With RPBE on rescaled rev-vdW-DF2 geometries, we obtain for the N_Ti point defect 4.2 Å beneath the Al-terminated (110) surface of γ-TiAl (indices of the four-atom cell, N relaxes off the site) (remark: the same calculation in rev-vdW-DF2 missed its lab check on pure metals) a formation energy of substitutional N at the Ti site relative to NH3(g) − 3/2 H2(g) and Ti(s) of 0.89 eV.

With BEEF-vdW on rescaled rev-vdW-DF2 geometries, we obtain for one Sc atom filling a single Si vacancy in the uppermost plane of the Ni/Si-terminated NiSi (111) facet (axes b < a < c) (remark: the same calculation in rev-vdW-DF2 missed its lab check on pure metals) a substitutional formation energy E_form (Sc supplied by solid scandium, Si removed to solid silicon) of -0.98 eV and a solute segregation energy (zero at the corresponding site 4.9 Å deep, negative where this site is more stable) of -0.96 eV.

With rev-vdW-DF2, we obtain for substitutional N on the Ti site 4.5 Å below the Si-terminated C49-TiSi2(021) surface (axes a < c < b, N relaxes off the site) (remark: this method missed its lab check on pure metals; the real surface would probably be partly covered by its own adatoms) a formation energy of substitutional N at the Ti site relative to NH3(g) − 3/2 H2(g) and Ti(s) of 3.70 eV.

With BEEF-vdW on rescaled rev-vdW-DF2 geometries, we obtain for one silver atom incorporated on the cobalt sublattice of CoSi2 at 0.7 Å below the silicon-terminated (111) face (Ag relaxes off the site) (remark: the same calculation in rev-vdW-DF2 missed its lab check on pure metals; the thin clean slab is slightly more stable with its upper planes slid) a ΔE for host + Ag(s) → host with Ag replacing one Co + Co(s, ferromagnetic) of 1.61 eV and a solute segregation energy (zero at the corresponding site 3.8 Å deep, negative where this site is more stable) of -1.48 eV.

With r²SCAN+rVV10 on rescaled rev-vdW-DF2 geometries, we obtain for Mg replacing one Rh atom at a depth of 0.5 Å in Si-terminated RhSi(011) (MnP structure) (axes b < a < c, Mg relaxes off the site) (remark: the same calculation in rev-vdW-DF2 missed its lab check on pure metals) a substitutional formation energy E_form (Mg supplied by solid magnesium, Rh removed to solid rhodium) of 1.23 eV and a solute segregation energy (zero at the corresponding site 3.3 Å deep, negative where this site is more stable) of -0.62 eV.

Calculations on Ir on Ru's site in amorphous Ru50Zr50 (mean over sites) with DFT (r2SCAN) (remark: not checked against measurements; a learned potential made the glass) yield an energy of substitution with Ir and Ru chemical potentials taken from the bulk elements of -0.98 eV.

With DFT (r2SCAN), we obtain for Ir substituting for Mo in amorphous MoN (mean over sites) (remark: not checked against measurements; a learned potential made the glass) an energy of substitution with Ir and Mo chemical potentials taken from the bulk elements of 2.01 eV.

Calculations on the C_Sc defect 0.2 Å beneath the Al/Sc-terminated (111) surface of Al3Sc (C relaxes off the site) with RPBE on rescaled rev-vdW-DF2 geometries (remark: the same calculation in rev-vdW-DF2 missed its lab check on pure metals; metastable, as a structure with a displaced host atom lies lower) yield a substitutional defect formation energy (μ_C from gaseous CH4 minus 2 H2, μ_Sc from bulk solid Sc) of 4.46 eV and a solute segregation energy (zero at the corresponding site 4.9 Å deep, negative where this site is more stable) of -0.37 eV.

Calculations on the P_Rh defect 0.2 Å beneath the Al/Rh-terminated (110) surface of RhAl (P relaxes off the site) with RPBE on rescaled rev-vdW-DF2 geometries (remark: the same calculation in rev-vdW-DF2 missed its lab check on pure metals) yield a formation energy of substitutional P at the Rh site relative to PH3(g) − 3/2 H2(g) and Rh(s) of 1.70 eV and a solute segregation energy (zero at the corresponding site 4.3 Å deep, negative where this site is more stable) of -1.88 eV.

Calculations on a substitutional O impurity at a lattice site 4.3 Å beneath the (111) surface of Rh (O relaxes off the site) with BEEF-vdW on rescaled rev-vdW-DF2 geometries (remark: the same calculation in rev-vdW-DF2 missed its lab check on pure metals) yield an E_sub (O from H2O(g) − H2(g), Rh to Rh(s)) of 3.67 eV.

With RPBE on rescaled rev-vdW-DF2 geometries, we obtain for Ti_W in the outermost atomic layer of W(110) (remark: the same calculation in rev-vdW-DF2 missed its lab check on pure metals) a substitutional formation energy E_form (Ti supplied by solid titanium, W removed to solid tungsten) of -0.93 eV and a solute segregation energy (zero at the corresponding site 4.4 Å deep, negative where this site is more stable) of -0.14 eV.

Calculations on one Ag atom filling a single Al vacancy 2.1 Å beneath the Al/Ni-terminated (110) facet of NiAl with BEEF-vdW on rescaled rev-vdW-DF2 geometries (remark: the same calculation in rev-vdW-DF2 missed its lab check on pure metals) yield a substitutional formation energy E_form (Ag supplied by solid silver, Al removed to solid aluminum) of 2.02 eV and a solute segregation energy (zero at the corresponding site 4.2 Å deep, negative where this site is more stable) of 0.22 eV.